- TiNb2TaC4 (space group P2/m): PET-MAD-S 1.6 (machine-learned potential) ΔEf -0.8 eV/atom
- CoCu (space group C2/m, #12): r2SCAN (remark: doubtful: it includes the strain energy of another functional's geometry) ΔEf 0.1 eV/atom
- ordered BiOBr0.5I0.5 (space group P4mm, #99): PBE+D3 ΔEf -1.2 eV/atom
- ordered WTiS1.5Se2.5 (space group Pm, #6): PBE (remark: doubtful: it includes the strain energy of another functional's geometry) ΔEf -0.8 eV/atom
- PtCu2 (space group C2/m): PBEsol (remark: doubtful: it includes the strain energy of another functional's geometry) ΔEf -0.1 eV/atom
- FeTaS4 (space group P-6m2, #187): SCAN (remark: doubtful: it includes the strain energy of another functional's geometry) ΔEf -0.7 eV/atom
- rocksalt CdTe (space group Fm-3m, #225): LDA ΔEf -0.2 eV/atom; vs measured: CdTe (F-43m): formation enthalpy -24.3 kcal/mol (298 K)
- GeNbCSn (space group P3m1, #156): r2SCAN ΔEf 0.6 eV/atom
- WRu3 (space group R-3m, #166): r²SCAN+rVV10 (remark: doubtful: it includes the strain energy of another functional's geometry) ΔEf 0.4 eV/atom
- RbNiSn3O8 (space group Cm, #8): PBE+U ΔEf -1.9 eV/atom
- wurtzite InSb: PET-MAD-S 1.6 (machine-learned potential) ΔEf -0.2 eV/atom; vs measured: InSb (cubic, F-43m): formation enthalpy -30.5 kJ/mol (298 K)
- Al5N4As (space group I-4, #82): r2SCAN ΔEf -1.2 eV/atom
- ordered Ge0.3Si0.7 (space group R3m, #160): PET-MAD-S 1.6 (machine-learned potential) ΔEf 0.0 eV/atom
- V2PtNiSi4 (space group Pm, #6): LDA ΔEf -0.4 eV/atom
- HfSi (space group P63/mmc, #194), NiAs-type before relaxation: PET-MAD-S 1.6 (machine-learned potential) (remark: doubtful: it relaxed to a cell whose proportions differ from the given one's by over 8%) ΔEf -0.5 eV/atom; vs measured: HfSi (Pnma): formation enthalpy -34 kcal/mol (298 K, listed as formation energy)
- Na2ZnO2 (space group P21/c): vdW-DF-cx ΔEf -1.5 eV/atom; vs measured: Na2ZnO2 (phase not stated): formation enthalpy -188 kcal/mol (298 K)